compound  symmetry  functional  result
C18H12Fe2O7S  P-1  r2SCAN+rVV10  2p orbital population per O atom (occupied states) 4.4; band center ε_2p − E_VBM of occupied O states -5.83 eV; 3p orbital population per S atom (occupied states) 4.1; band center ε_3p − E_VBM of occupied S states -3.27 eV
MnFe2Ir5  Pbam  r2SCAN meta-GGA  3d orbital population per Mn atom (occupied states) 5.6; occupied Mn 3d band centre relative to EF -3.09 eV; 3d orbital population per Fe atom (occupied states) 6.5; occupied Fe 3d band centre relative to EF -3.58 eV; 5d orbital population per Ir atom (occupied states) 8.0; occupied Ir 5d band centre relative to EF -3.48 eV
orthorhombic K6TeCl4  Cmcm  r2SCAN+rVV10  3p orbital population per K atom (occupied states) 6.0; band center ε_3p − E_VBM of occupied K states -14.22 eV; 5s orbital population per Te atom (occupied states) 1.8; band center ε_5s − E_VBM of occupied Te states -9.25 eV; 5p orbital population per Te atom (occupied states) 5.4; band center ε_5p − E_VBM of occupied Te states -0.86 eV
MnHf(SO4)3  R3c  r2SCAN+U  2p orbital population per O atom (occupied states) 4.9; band center ε_2p − E_VBM of occupied O states -4.00 eV
C7H6N4NiS2  P21/c  r2SCAN+rVV10  1s orbital population per H atom (occupied states) 0.6; band center ε_1s − E_VBM of occupied H states -6.08 eV; 3p orbital population per S atom (occupied states) 4.3; band center ε_3p − E_VBM of occupied S states -2.48 eV
trigonal Tl3Cu2PdBr8  P-3m1  r2SCAN+U+rVV10  6s orbital population per Tl atom (occupied states) 2.0; occupied Tl 6s band centre relative to EF -4.38 eV; 6p orbital population per Tl atom (occupied states) 0.8; 3d orbital population per Cu atom (occupied states) 9.7; occupied Cu 3d band centre relative to EF -2.64 eV; 4d orbital population per Pd atom (occupied states) 8.8
monoclinic BaPtAs2  Cm  r2SCAN+rVV10  4p orbital population per As atom (occupied states) 3.8; occupied As 4p band centre relative to EF -3.59 eV
ScHfPTe  R3m  r2SCAN meta-GGA  3d orbital population per Sc atom (occupied states) 2.0; occupied Sc 3d band centre relative to EF -2.66 eV; 5d orbital population per Hf atom (occupied states) 3.2; 3p orbital population per P atom (occupied states) 3.9; occupied P 3p band centre relative to EF -4.28 eV; 5s orbital population per Te atom (occupied states) 1.7
monoclinic Na3Pr(BO3)2  P2_1/c  r2SCAN meta-GGA  5d orbital population per Pr atom (occupied states) 1.2; band center ε_5d − E_VBM of occupied Pr states -2.75 eV; 2p orbital population per B atom (occupied states) 1.1; band center ε_2p − E_VBM of occupied B states -3.91 eV; 2p orbital population per O atom (occupied states) 5.0; band center ε_2p − E_VBM of occupied O states -2.22 eV
VMnAs  Pnma  r2SCAN meta-GGA  3d orbital population per V atom (occupied states) 4.0; occupied V 3d band centre relative to EF -1.95 eV; 3d orbital population per Mn atom (occupied states) 5.8; occupied Mn 3d band centre relative to EF -2.82 eV; 4s orbital population per As atom (occupied states) 1.6; occupied As 4s band centre relative to EF -12.60 eV
hexagonal TiAuGa  P6_3/mmc  r2SCAN meta-GGA  4p orbital population per Ga atom (occupied states) 2.7; occupied Ga 4p band centre relative to EF -3.67 eV
tetragonal KNaNdNbO5  P4/nmm  r2SCAN meta-GGA  3p orbital population per K atom (occupied states) 6.0; band center ε_3p − E_VBM of occupied K states -12.70 eV; 5d orbital population per Nd atom (occupied states) 1.2; band center ε_5d − E_VBM of occupied Nd states -2.58 eV; 4d orbital population per Nb atom (occupied states) 2.6; band center ε_4d − E_VBM of occupied Nb states -3.36 eV
tetragonal FeCoGa2  I4/mmm  r2SCAN meta-GGA  3d orbital population per Fe atom (occupied states) 6.9; occupied Fe 3d band centre relative to EF -2.61 eV; 3d orbital population per Co atom (occupied states) 8.0; occupied Co 3d band centre relative to EF -1.91 eV; 4s orbital population per Ga atom (occupied states) 1.1; occupied Ga 4s band centre relative to EF -7.90 eV
tetragonal LaCo9Ga4  I4/mcm  r2SCAN meta-GGA  5d orbital population per La atom (occupied states) 2.3; occupied La 5d band centre relative to EF -2.76 eV; 4f orbital population per La atom (occupied states) 0.2; occupied La 4f band centre relative to EF -1.62 eV; 3d orbital population per Co atom (occupied states) 7.8; occupied Co 3d band centre relative to EF -2.57 eV
monoclinic KH2PO3S  Cm  r2SCAN meta-GGA  2p orbital population per O atom (occupied states) 5.0; band center ε_2p − E_VBM of occupied O states -4.11 eV; 3p orbital population per S atom (occupied states) 4.8; band center ε_3p − E_VBM of occupied S states -0.83 eV
orthorhombic Y4Au3Si  Pmm2  r2SCAN meta-GGA  4d orbital population per Y atom (occupied states) 2.0; occupied Y 4d band centre relative to EF -2.32 eV; 5d orbital population per Au atom (occupied states) 9.5; occupied Au 5d band centre relative to EF -5.20 eV; 3p orbital population per Si atom (occupied states) 3.3; occupied Si 3p band centre relative to EF -2.16 eV
trigonal PaSeSBr  P3m1  r2SCAN+rVV10  6d orbital population per Pa atom (occupied states) 2.6; 5f orbital population per Pa atom (occupied states) 1.7; band center ε_5f − E_VBM of occupied Pa states -1.28 eV; 4p orbital population per Se atom (occupied states) 4.2; band center ε_4p − E_VBM of occupied Se states -1.65 eV; 3p orbital population per S atom (occupied states) 4.2
orthorhombic La2NiPtSi4  Amm2  r2SCAN meta-GGA  5d orbital population per Pt atom (occupied states) 8.9; occupied Pt 5d band centre relative to EF -4.36 eV; 3p orbital population per Si atom (occupied states) 2.8; occupied Si 3p band centre relative to EF -3.70 eV
tetragonal Ba2Y2Bi2S  I4/mmm  r2SCAN+rVV10  5p orbital population per Ba atom (occupied states) 6.0; occupied Ba 5p band centre relative to EF -14.82 eV; 4d orbital population per Y atom (occupied states) 2.2; 6s orbital population per Bi atom (occupied states) 1.7; occupied Bi 6s band centre relative to EF -11.17 eV; 6p orbital population per Bi atom (occupied states) 4.4
Y2In3Ge3  Pmmm  r2SCAN meta-GGA  4d orbital population per Y atom (occupied states) 2.3; occupied Y 4d band centre relative to EF -2.84 eV; 5s orbital population per In atom (occupied states) 1.1; occupied In 5s band centre relative to EF -5.59 eV; 5p orbital population per In atom (occupied states) 1.9; occupied In 5p band centre relative to EF -3.69 eV
NaLaCd2O4  I4/mmm  r2SCAN meta-GGA  2p orbital population per O atom (occupied states) 5.1; band center ε_2p − E_VBM of occupied O states -1.55 eV
AgHgInBr4  C2/m  r2SCAN+rVV10  5p orbital population per In atom (occupied states) 1.5; 4p orbital population per Br atom (occupied states) 5.4; band center ε_4p − E_VBM of occupied Br states -2.39 eV
hexagonal YPt4In4  P6_3/mmc  r2SCAN meta-GGA  5p orbital population per In atom (occupied states) 2.1; occupied In 5p band centre relative to EF -3.69 eV
orthorhombic La2InGaTe5  Cmc2_1  r2SCAN+rVV10  5d orbital population per La atom (occupied states) 1.9; 4f orbital population per La atom (occupied states) 0.2; occupied La 4f band centre relative to EF -2.23 eV; 5s orbital population per In atom (occupied states) 1.7; occupied In 5s band centre relative to EF -3.64 eV; 5p orbital population per In atom (occupied states) 1.4